First-principles data

r2SCAN run on Na2LiCuO2 [P42/mnm] finished: electron effective mass in the ab plane = 1.7 m0, me* along c = 2.6 m0